GGA-PBEsol gives a (001) thin film of Ni4 Pt5 (about 8 Å thick ({210} on the underlying cubic axes)) a net moment of 0.43 μB/atom.

r2SCAN+rVV10 predicts that an ultrathin sheet of Cr1 In1 S3 (space group Cmc21) (1 layer) has a net moment of 0.60 μB/atom.